Computed values

SiO2(101) (α-cristobalite, 4.9 single silanols/nm²), band of the Si-O stretch of OH bonded to Ga and Si (one mode per cell) at the reacting site after the step O-H* + GaMe3 → O-GaMe2* + CH4, 1.6 nm² surface cell | r2SCAN+rVV10 (remark: the product may have lower forms) | d_avg of the bonds involved in the stretching mode: 1.663 Å | k∥ (Cartesian, interatomic, along the bond): 20.5 eV/Å²